AlYB$_4$ (Cmmm, No. 65), compare: mixture | PBEsol against the same mixture | E(compound) − E(competing-phase mixture) in PBEsol -11 meV/atom